Computed values

Crystal	System	Method	Remark	Result
clean dimer-reconstructed Si(001)-2×1, four dimers per supercell	reaction AsH3(g) → AsH2* + H* (dissociative adsorption) at the two atoms of one dimer (bare Si and bare Si), 1.18 nm² supercell	RPBE//r2SCAN+rVV10	r2SCAN+rVV10 missed its lab check on barriers	forward reaction barrier from the adsorbed state 0.53 eV; transition-state energy relative to the separated reactants 0.11 eV; reverse barrier 1.99 eV
(101) face of α-cristobalite (SiO2) bearing 4.9 single silanols (≡Si–OH) per square nanometre	reaction O-InMe2* + NH2 → O-InMe(CH2)* + NH3 (hydrogen abstraction by a radical; following O-H* + InMe3 → O-InMe2* + CH4; the grafted In is bonded to one O and one OH of the surface), cell area 1.63 nm²	r2SCAN+rVV10	not checked against measurements; depends by tenths of an eV on whether the radical is hydrogen-bonded; depends on whether the radical takes a hydrogen bond	barrier height ΔE‡ referenced to the adsorbed reactant state 0.41 eV; transition-state energy relative to the separated reactants 0.16 eV; ΔE‡_rev (adsorbed products → TS) 0.62 eV; overall barrier Eb (biggest climb from any state to a downstream state, up to and including desorption) 0.41 eV